Calculated properties

r2SCAN predicts that Mg4IrIn3 in P4/mmm has an EFG tensor eigenvalue Vzz for Ir of 21.3 ×10²¹ V/m², an iridium electric field gradient (EFG) asymmetry parameter of 0.00, an Ir quadrupolar coupling constant CQ (absolute value) of 419 MHz and a highest nuclear quadrupole resonance frequency of iridium of 210 MHz. r2SCAN predicts that La7Pt2Ag2 in Imm2 has an EFG tensor eigenvalue Vzz for Pt of 25.8 ×10²¹ V/m² and a platinum electric field gradient (EFG) asymmetry parameter of 0.25. r2SCAN gives HoPt2Si in Pnma an EFG tensor eigenvalue Vzz for Pt of -16.9 ×10²¹ V/m², a platinum electric field gradient (EFG) asymmetry parameter of 0.41 and a silicon electric field gradient (EFG) asymmetry parameter of 0.29. r2SCAN gives CoPt3 in P-6m2 an EFG tensor eigenvalue Vzz for Co of -2.18 ×10²¹ V/m², a Co quadrupolar coupling constant CQ (absolute value) of 22.2 MHz and a highest nuclear quadrupole resonance frequency of cobalt of 4.75 MHz.